First-principles data

Q: What does DFT (PBE) give for MgCu2TiO4 (C2/m)?
A: The ΔEf is -2.0 eV per atom.

Q: What does r2SCAN meta-GGA give for a sheet of BiSbS3 (remark: doubtful: it includes the strain energy of another functional's geometry)?
A: The ΔEf is -0.3 eV per atom.